GaAlIn4Sb6 (No. 156), -2.4% biaxial strain in the (0001) plane by PBE => computed energy gap 0.00 eV
O3-NaCoO2 (R-3m) by r²SCAN => compression modulus 159 GPa
MgLaLiAs2 (No. 47), at 5 GPa by PBEsol => cell parameter a 3.998 Å, unit cell dimension b 4.039 Å, c-axis lattice parameter 6.002 Å, crystallographic density D_x 5.482 g cm⁻³, ⟨d_NN⟩ 2.721 Å, avg. NN distance at the Mg site (8 neighbors) 2.736 Å
HgIr4Mn2Ge (No. 166) by PBE => computed energy gap 0.00 eV
GaAuMg (No. 119) by PET-MAD-S 1.6 (machine-learned potential) => E_f -0.11 eV atom⁻¹
MoVN2 (No. 194) by MACE-MPA-0 (machine-learned potential) => average volume per atom 9.4 Å³/atom
ordered W0.5Mo0.5Al5 (No. 149), at 16 GPa by LDA => density of electronic states g(E) within roughly 0.4 eV on either side of the Fermi level 0.164 states/eV per atom
CdSnO2 (P4/nmm) by rev-vdW-DF2 => E_f -1.14 eV atom⁻¹
AlBiLa2O6 (No. 187) by PBE => E_f -2.70 eV atom⁻¹
InNi2Mg (No. 225), on the lattice of MgAg2In by PBEsol => ⟨d_NN⟩ 2.874 Å, avg. NN distance at the Ni site (8 neighbors) 2.874 Å
hexagonal Ta5Si3 by PBE => density of electronic states g(E) within roughly 0.4 eV on either side of the Fermi level 0.615 states/eV per atom
MoZr3Si4 (No. 6) by PBEsol => density of electronic states g(E) within roughly 0.2 eV on either side of the Fermi level 0.579 states/eV per atom